Calculated properties

| crystal | space group | system | functional | result |
|---|---|---|---|---|
| tetragonal AgH4WNS4 | I-4 | - | rVV10 | volume 16.9 Å³/atom |
| monoclinic Y2NO | C2/m | - | BEEF-vdW | volume 14.5 Å³/atom |
| orthorhombic Cd2Be2S3Se | Amm2 | at 7.5 gigapascals | r2SCAN | lowest optical phonon at the zone centre (negative if imaginary) 41.58 cm⁻¹; mean electronic relative permittivity 5.678; long-wavelength refractive index (mean over directions) 2.383 |
| vacancy-ordered double perovskite rubidium hafnium chloride | - | - | r2SCAN | lowest optical phonon at the zone centre (negative if imaginary) 23.99 cm⁻¹ |